CdGa2I2Br6 (space group P-3)
functional: rev-vdW-DF2
magnetic moment: 0.00 μB per atom

RhLi2F (space group R-3m)
functional: phonons alone in PBEsol, at 300 K
electronic mean free path ℓ at T = 300 K: 9.9 nm

AlPd2Sr2 (space group Fdd2)
functional: r²SCAN
solar absorptance αs (flat surface): 39 %
Q_LSP (−ε′/ε″) at 633 nm: 0.67
R at 633 nm: 62 %
visible light transmission (VLT) at 10 nm film thickness: 42 %
absolute reflectance anisotropy between polarizations at 633 nm: 15 points
principal plasma energy ratio ħω_p,mid/ħω_p,max: 0.78

SnKCsClF3 (space group C2/m)
functional: r2SCAN+rVV10
magnetic moment: 0.00 μB per atom

Cs4TeS5 (space group Pmn21)
functional: r2SCAN+rVV10
calculated energy band gap: 1.51 eV

TlAuCl4 (space group C2/c)
functional: HSE
calculated energy band gap: 2.41 eV

Ir2Ba (space group P6/mmm)
functional: r2SCAN+rVV10, from the Fermi surface
average plasma frequency ωp: 3.94 eV

TiCa2Si3O10 (space group P-1)
functional: r²SCAN
ε∞: 3.54
min. optical phonon freq. (Γ point): 108 1/cm
highest Γ-point phonon frequency including LO–TO splitting: 1042 1/cm
mean polar phonon frequency: 262 1/cm